Simulation summary

With rev-vdW-DF2, we obtain for solid Pt(C8H5F3NO)2 (C8H5F3NO has SMILES [O-]C(=Cc1ccccn1)C(F)(F)F) (molecular crystal, space group P-1, 2 formula units per primitive cell) (remark: this method missed its lab check on differences between like compounds) a ΔZPE of sublimation of -2.2 kJ/mol. With rev-vdW-DF2, we obtain for crystalline Fe(C6H4NS)(C5H5) (molecular crystal, space group Pnma, 4 formula units per primitive cell) (remark: this method missed its lab check on differences between like compounds) a ΔZPE of sublimation of -3.1 kJ/mol. With rev-vdW-DF2, we obtain for solid Li2(diglyme)(hfac)2(H2O) (molecular crystal, space group P-1, 2 formula units per primitive cell, an ordered model of a disordered crystal) (remark: this method missed its lab check on differences between like compounds) a ΔZPE of sublimation of -8.7 kJ/mol. Calculations on the sublimation 1/2 In2(C4H7O3)2(Me)4(s) → InC6H13O3(g) (C4H7O3 has SMILES COC(=O)C(C)[O-]) (molecular crystal, space group P21) with rev-vdW-DF2 (remark: this method missed its lab check on differences between like compounds) yield a ΔZPE of sublimation of -5.5 kJ/mol. Calculations on the sublimation Zn2(S2CNEt2)2(Et)2(s) → Zn2(S2CNEt2)2(Et)2(g) (molecular crystal, space group P21/c, 2 formula units per primitive cell) with rev-vdW-DF2 (remark: this method missed its lab check on differences between like compounds) yield a ΔZPE of sublimation of -1.7 kJ/mol. With rev-vdW-DF2, we obtain for bulk crystalline vanadium acetylacetonate [V(acac)3] (molecular crystal, space group P21/c) (remark: this method missed its lab check on differences between like compounds) a ΔZPE of sublimation of -6.1 kJ/mol. With rev-vdW-DF2, we obtain for solid Ni(C8H16N3S2)2 (C8H16N3S2 has SMILES CCN(CC)C([S-])=NC(=S)N(C)C) (molecular crystal, space group P21/c, 2 formula units per primitive cell) (remark: this method missed its lab check on differences between like compounds) a ΔZPE of sublimation of -7.0 kJ/mol. Calculations on the sublimation 1/2 Hf2(thd)2(OiPr)6(s) → HfC20H40O5(g) (molecular crystal, space group P-1, 1 formula unit per primitive cell, an ordered model of a disordered crystal) with rev-vdW-DF2 (remark: this method missed its lab check on differences between like compounds) yield a ΔZPE of sublimation of -4.8 kJ/mol.